Z-phase TaCrN; SCAN; energy of formation -0.9 eV per atom
tetragonal Ga2S2Te (I41md); r²SCAN (remark: doubtful); lattice thermal conductivity along the c axis at 300 K 4.625 W/(m K)